{"compound": "Mn3GeC", "space_group": "R-3m", "system": "Pb substituting for Ge, 1 in 7", "method": "DFT (r2SCAN)", "substitution energy [eV]": 0.49}
{"compound": "Cu6Zn6In", "space_group": "C2/m, #12", "system": "neutral Zn vacancy (V(Zn)) (site 3 of 3), 26-atom supercell, referenced to the pure elements", "method": "DFT (r2SCAN)", "remark": "doubtful", "formation energy [eV]": 0.97}
{"compound": "Co3Ni3Cu4", "space_group": "P3m1, #156", "system": "Ni-site Zn (Zn(Ni)) (next to 6 Co and 6 Ni), with 16.7% zinc", "method": "DFT (r2SCAN)", "remark": "doubtful", "spin polarisation near the Fermi level [%]": -52.95}
{"compound": "Cd7Se6Te", "space_group": "R3m, #160", "system": "neutral Cd vacancy (V(Cd)) (site 7 of 7), supercell of 42 atoms", "method": "DFT (r2SCAN)", "mean outward shift of the defect site's first shell of neighbours [Å]": -0.152, "largest shift of a host atom [Å]": 0.220}
{"compound": "Mg2GeSi2O8", "space_group": "C2/m", "method": "DFT (r2SCAN)", "lattice constant a [Å]": 12.12, "lattice constant b [Å]": 2.945, "lattice constant c [Å]": 9.327, "density [g/cm³]": 3.743, "mean distance to the nearest neighbour [Å]": 1.709, "β of the conventional cell [°]": 125.5}
{"compound": "Ta4Nb5", "space_group": "I4/mmm", "system": "(100) surface, 9.8 Å film", "method": "hybrid DFT (HSE06)", "calculated band gap [eV]": 0.00}
{"compound": "Hf10NiPd", "space_group": "C2/m, #12", "method": "MVS", "density of states within about 0.4 eV of the Fermi level [states/eV per atom]": 0.998}
{"compound": "Sc5PBi4", "space_group": "Immm", "method": "DFT-PBEsol", "density of states within about 0.4 eV of the Fermi level [states/eV per atom]": 0.271}
{"compound": "Zr2Sb", "space_group": "I4/mmm, #139", "method": "hybrid DFT (HSE06)", "density of states within about 0.4 eV of the Fermi level [states/eV per atom]": 0.534}
{"compound": "Cs2PbCl6", "space_group": "P-3m1", "system": "(10-10) surface, 18.9 Å film", "method": "N12", "surface energy [J/m2]": 0.04}
{"compound": "ordered Cd0.2Zn0.8S", "space_group": "Imm2, #44", "method": "r²SCAN+D4", "formation energy [eV/atom]": -0.99}
{"compound": "Zr2AgS4", "space_group": "Fd-3m, #227", "method": "DFT-PBEsol", "density of states within about 0.4 eV of the Fermi level [states/eV per atom]": 0.391}